| Formula | Space group | System | expt. | Theory | Remark | Result |
|---|---|---|---|---|---|---|
| lead mercury selenide (Pb₅HgSe₆) | C2/m, No. 12 | - | - | PET-OMat-S (machine-learned potential) | - | formation energy from the elements -0.47 eV per atom |
| Ti-Co-Pd compound Ti₆CoPd | Pm-3, No. 200 | - | - | MS-PBEl | - | formation energy from the elements -0.24 eV per atom |
| IrRu7 | Fm-3m | - | - | r²SCAN | - | DOS within ~0.2 eV of EF 0.964 states/eV per atom |
| chromium arsenide (CrAs₂) | Cmc2₁, No. 36 | - | - | rSCAN | doubtful: it includes the strain energy of another functional's geometry | ΔE relative to C2/m 29.71 meV/atom |
| ordered MgS₀.₂₅Se₀.₇₅ | Amm2, No. 38 | - | - | vdW-DF-cx | - | orientationally averaged effective hole mass (harmonic average) 0.564 mₑ |
| Co-Pt compound Co₃Pt₂ | P-3m1, No. 164 | biaxially strained by +1.5% in the (0001) plane | - | AM05 | - | magnetic moment 1.09 Bohr magnetons per atom |
| Zr4Ni7Ge6 | Im-3m | - | - | WC | - | DOS within ~0.4 eV of EF 0.773 states/eV per atom |
| post-perovskite MgSiO₃ | - | pressurized to 3 GPa | MgSiO3 (enstatite, Pbca) at ambient pressure: band gap = 8.8 eV (300 K, normal-incidence specular reflectance) | r²SCAN | - | calculated lowest direct bandgap 6.191 eV |
| titanium sulfide (TiS) | P-6m2, No. 187 | pressurized to 4 GPa | - | GGA-PBEsol | - | calculated band gap Eg 0.00 eV |
| tungsten sulfide (WS₃) | P-42₁m, No. 113 | - | - | GGA-PBEsol | - | crystal density 4.657 g/cm3; mean nearest-neighbour distance 2.235 angstrom; cell length a 9.208 angstrom; c-axis lattice parameter 4.711 angstrom; S-site bond distance averaged over the first neighbor shell 2.299 angstrom |
| beta-Mg₂V₂O₇ | - | biaxially strained by -1.5% in the (001) plane | - | HSE | doubtful | orientationally averaged effective hole mass (harmonic average) 3.192 mₑ |
| Ag4Sn | C2/m | +1.2% biaxial strain in the (100) plane | - | GGA-PBEsol | doubtful | DOS within ~0.2 eV of EF 0.252 states/eV per atom |
| NbV₂S₂Se₄ | P3m1, No. 156 | non-spin-polarized | - | rev-vdW-DF2 | - | cell length a 3.311 angstrom; c-axis lattice parameter 19.03 angstrom; crystal density 5.281 g/cm3; mean nearest-neighbour distance 2.482 angstrom |
| hafnium aluminum fluoride (HfAl₂F₈) | C2/m, No. 12 | biaxially strained by -1% in the (010) plane | - | HSE | - | calculated band gap Eg 3.97 eV |
| C6H4Br2O2S | Pc | - | - | MS0 | doubtful | orientationally averaged effective hole mass (harmonic average) 5.524 mₑ |
| Ir-Co-Ga compound IrCoGa₂ | P4/mmm, No. 123 | - | - | MACE-MPA-0 (machine-learned potential) | - | K0 206 GPa |
| Nb-Ru-Co-Pt compound NbRuCoPt | Pmmm, No. 47 | - | - | PET-OMat-S (machine-learned potential) | - | volume per atom 14.3 Å3/atom |
| Ti-Nb-Zn compound TiNbZn₄ | F-43m, No. 216 | - | - | PBEsol+DMFT | - | largest persistent d-electron local moment in the paramagnet 0.445 Bohr magnetons; highest instantaneous on-site magnetic moment of the d electrons 1.857 Bohr magnetons; quasiparticle mass renormalization 1.291 |
| tantalum molybdenum carbide (TaMoC₂) | P-6m2, No. 187 | - | - | GGA-PBEsol | - | volume per atom 10.7 Å3/atom |
| francium potassium sodium phosphide (FrKNaP) | P-3m1, No. 164 | - | - | r²SCAN | - | volume per atom 38.1 Å3/atom |
| Ba-Zn-Pb-Ga compound BaZnPbGa₂ | Imm2, No. 44 | - | - | HSE | - | DOS within ~0.2 eV of EF 0.210 states/eV per atom |
| Ni-Cu-Ag-In compound Ni₄CuAgIn₆ | P2/m, No. 10 | +1.6% [100] uniaxial strain | - | r²SCAN | - | maximum first-shell bond length around indium 3.225 angstrom; strain averaged over the two transverse directions -0.464 % |
| C₁₀H₈N₂ | P2₁/c, No. 14 | +1% [001] uniaxial strain | - | rVV10 | - | strain energy Es 0.018 meV/atom; uniaxial stress (+ tensile, − compressive) 0.087 GPa |
| WIr | Cmmm | - | - | MGGAC | - | DOS within ~0.2 eV of EF 0.707 states/eV per atom; mean Fermi speed 4.068 10⁵ m/s |
| HfZrSeO5 | Pm | - | - | r2SCAN+D3(BJ) | - | O-site bond distance averaged over the first neighbor shell 2.038 angstrom |
| InGeS₃ | P-31m, No. 162 | - | - | rev-vdW-DF2 | - | orientationally averaged effective hole mass (harmonic average) 1.088 mₑ; G_VRH 18.06 GPa; Hill-averaged Young's modulus 45.84 GPa; single-crystal elastic constant C11 109.9 GPa; single-crystal elastic constant C12 34.25 GPa |
| indium gallium aluminum nitride (In₂GaAl₅N₈) | Cm, No. 8 | - | - | DD-r2SCANH | - | calculated lowest direct bandgap 3.911 eV |
| BeCd3Se2Te2 | Pmm2 | on the lattice of BeHg3Se2Te2 | - | r²SCAN | - | onset energy of strong light absorption (abs. coeff. 10/μm) 2.519 eV; reflectance R at λ = 589 nm 24.84 %; n(589 nm) 2.969; imaginary part of the refractive index at 589 nm 0.221; n(193 nm) 1.728; imaginary part of the refractive index at 193 nm 2.042 |
| Zr-Ru-Ni-Ga compound Zr₄Ru₂NiGa | R-3m, No. 166 | - | - | SevenNet-0 (machine-learned potential) | - | K0 137 GPa |
| Ba-Cu-Pd-Zn compound Ba₈Cu₃Pd₃Zn₂ | P1, No. 1 | - | - | r²SCAN | - | crystal density 5.479 g/cm3; mean nearest-neighbour distance 2.918 angstrom; cell length a 6.484 angstrom; unit-cell parameter b 6.492 angstrom; c-axis lattice parameter 13.33 angstrom; Pd-site bond distance averaged over the first neighbor shell 2.631 angstrom |
| beta1-Ni₃Si | - | +2% (110) biaxial strain, out-of-plane dimension fixed | - | MACE-MPA-0 (machine-learned potential) | - | strain energy Es 12.18 meV/atom; average in-plane stress (tensile positive) 8.519 GPa |
| ZnS₂O₇ | P-1, No. 2 | - | - | GGA-PBEsol | - | CBM effective mass 0.57 mₑ |